Simulation summary

| compound | symmetry | method | remark | theoretical band gap [eV] |
|---|---|---|---|---|
| Ag₂As₂O₇ | C2/m | HSE06 | - | 2.0 |
| yttrium silver fluoride (YAg₂F₅) | Pnma | HSE06 | - | 3.8 |
| CsLu2F7 | Cmmm | r²SCAN | - | 6.9 |
| calcium gold scandium telluride (CaAuScTe₃) | Cmcm | HSE06 | - | 0.9 |
| Bi12CoO20 | I23 | r²SCAN+U | - | 1.5 |
| Zn₃(HPO₄)(SeO₃)₂·H₂O | P-1 | HSE06 | - | 6.2 |
| orthorhombic gadolinium scandate | - | HSE06 | - | 6.2 |
| Fe₁₅Ge₈O₃₆ | P-1 | HSE06 | - | 1.4 |
| BaFe(CO₃)₂ | P-1 | HSE06 | - | 3.9 |
| sodium mercury palladium fluoride (Na₂HgPdF₆) | P1 | r²SCAN | - | 1.8 |
| barium samarium iron oxide (Ba₂Sm₂Fe₄O₁₁) | Cmmm | HSE06 | 4f levels left out | 3.4 |
| La2YScP4 | P2/m | r²SCAN | - | 0.0 |